DFT results

According to r2SCAN+rVV10, Tl2Ag3InTe4 in P21/m has a K0 of 34 GPa. At the PBE level, LuBiO4 in R-3m shows a K0 of 156 GPa. According to r2SCAN+rVV10, cubic K₂MnBr₆ in #225 has a K0 of 20 GPa. At the r2SCAN+rVV10 level, hexagonal Tl₂YCuTe₃ in #194 shows a K0 of 39 GPa. At the r2SCAN+rVV10 level, orthorhombic sodium trisulfide in #36 shows a K0 of 29 GPa. According to r2SCAN+rVV10, rhombohedral TlUS₃ in #148 has a K0 of 33 GPa. According to r2SCAN+rVV10, Au2HfCl4F2 in Fmmm has a K0 of 26 GPa. At the r2SCAN level, orthorhombic Cr₄ZnSiB₄ in #65 shows a K0 of 254 GPa. According to r2SCAN, orthorhombic ScNiSn in #62 has a K0 of 109 GPa. According to r2SCAN+rVV10, rhombohedral Sr₂Sb₂C₆Se₅ in #166 has a K0 of 58 GPa. At the r2SCAN level, tetragonal LuCo₂B₂ in #139 shows a K0 of 153 GPa. According to r2SCAN, hexagonal NaSnN in #186 has a K0 of 58 GPa.